Sc₄RhPd₃ (P4/mmm), Ag_Pd (next to 6 Pd and 8 Sc), 1 in 12
functional: HSE06
energy of substitution: 1.56 eV

CdZn₇S₆Se₂ (P1), P_Se (next to 4 Zn), 1 in 4
functional: LDA
remark: doubtful: it includes the strain energy of another functional's geometry
energy of substitution: 1.85 eV

HfMoN₂ (P312), In_Mo (site 3 of 3), 1 in 9
functional: HSE06
energy of substitution: 3.12 eV

famatinite-type Cu₃AsSe₄, Ca_Cu (site 1 of 2), 1 in 12
functional: r2SCAN
energy of substitution: -2.60 eV

TaNbW₂ (P4/mmm), Ti_Ta, 1 in 8
functional: PET-OMAD-S (machine-learned potential)
energy of substitution: 0.30 eV

Tl2O2ClBr (Pmm2), Te substituting for Br, 1 in 4
functional: r2SCAN+D3(BJ)
energy of substitution: 1.87 eV

FrKAg2Te2 (P-3m1), S substituting for Te, 1 in 8
functional: r2SCAN
energy of substitution: 0.13 eV

Ti₂Si₃Nb₂C₇ (Cm), Mo_Nb (site 2 of 2), 1 in 6
functional: PET-OMAD-S (machine-learned potential)
energy of substitution: 0.72 eV